Simulation summary

Crystal	Symmetry	Method	Heat of formation [eV/atom]
NaAgO	I4/mmm, no. 139	r²SCAN+rVV10	-0.90